Calculations on H loss from adsorbed SiH2Cl2 to give SiHCl2* and H* on the Co/Si termination of CoSi(100) after preadsorption of 3.4 CO/nm² (in-plane cell area 1.17 nm²) with r2SCAN+rVV10//rev-vdW-DF2 (remark: the same calculation in rev-vdW-DF2 missed its lab check on clean surfaces' barriers; the slab's lower magnetic state isn't used) yield an activation barrier from the adsorbed reactant of 0.34 eV, a reverse activation barrier from the separately adsorbed products of 0.36 eV and an energy of the transition state relative to the gas-phase reactant of -1.64 eV. Calculations on a single W adatom on Cu(100) with Ti in a quarter of its top layer with RPBE (remark: the same calculation in r2SCAN+rVV10 missed its lab check on metal adatoms; the adatom is metastable, as it's lower once it enters or rearranges the surface; the added element's arrangement is assumed) yield an adsorption energy from the free atom (negative if bound) of -4.396 eV. Calculations on the aqueous cleavage of the Ti-N bond of Ti(OOH)(OH)2-NHTi(OH)3 (a cluster model of titanium nitride in peroxide) by H2O2 (keeping its O-O bond) (3 additional explicit water molecules, 1 M etchant, pathway in which the metal first binds the incoming group) with r2SCAN-D4/SMD//B3LYP-D4 (remark: this method missed its lab check; includes the metal's uptake of water; the metal may hold too few waters; forms with a further bridge, which can be much lower, were left out) yield a Gibbs energy of the product complex relative to the separated reactants (25 °C) of -119.2 kJ/mol. Calculations on monolayer MoS2, after adsorbing 8.6 Cl per nm² (1.40 nm² cell) with rev-vdW-DF2//r2SCAN+rVV10 (remark: a rebuilt layer, which a real surface needn't reach) yield a shift of the vacuum level from the unmodified surface (against the potential deep in the slab) of 0.37 eV.